DFT results

compound; system; method; remark; quadrupole coupling C_Q of ⁶⁷Zn [MHz]
gallium zinc oxide (amorphous, 1 Ga per 2 Zn); Zn atom (bonded to 4 O at 1.93 to 2.10 Å), quenched structure 5, no defects; LAK on r2SCAN geometries; "such values missed their lab check; a learned potential made the glass"; 36.0
gallium zinc oxide (amorphous, 1 Ga per 5 Zn); "Zn atom (bonded to 3 O; to 4 O without the defect; 2.42 Å from the defect) at an O vacancy holding one H (charge +1; as H on metal; the missing O was bonded to 1 Ga and 2 Zn; nearest metals Ga at 1.8 Å, Zn at 1.9 Å, Zn at 2.4 Å, Zn at 3.3 Å and Zn at 3.6 Å)"; LAK on r2SCAN geometries; "such values missed their lab check; a learned potential made the glass"; -58.1
indium zinc oxide (amorphous, 1 In per 5 Zn); "Zn atom (bonded to 4 O; 2.72 Å from the defect) at interstitial H (charge -1; as H on metal; nearest metals Zn at 1.7 Å, Zn at 1.8 Å, Zn at 2.2 Å, Zn at 2.7 Å and Zn at 2.7 Å)"; LAK on r2SCAN geometries; "such values missed their lab check; a learned potential made the glass; usually not the lowest form at this charge"; 45.4
gallium zinc oxide (amorphous, 1 Ga per 1 Zn); Zn atom (bonded to 4 O at 1.91 to 2.01 Å), quenched structure 7, no defects; r2SCAN with semicore states; "such values missed their lab check; a learned potential made the glass"; 18.8
amorphous In-Ga-Zn oxide (In:Ga:Zn = 2:1:3); Zn atom (bonded to 4 O at 1.97 to 2.07 Å), defect-free, quenched sample 7; LAK on r2SCAN geometries; "such values missed their lab check; a learned potential made the glass"; -17.5
indium zinc oxide (amorphous, 1 In per 2 Zn); "Zn atom (bonded to 4 O; 3.70 Å from the defect) at an O vacancy holding one H (charge +1; as H on metal; the missing O was bonded to 2 In and 2 Zn; nearest metals Zn at 1.9 Å, In at 2.3 Å, Zn at 2.6 Å, In at 2.7 Å and Zn at 3.1 Å)"; LAK on r2SCAN geometries; "such values missed their lab check; a learned potential made the glass"; 15.5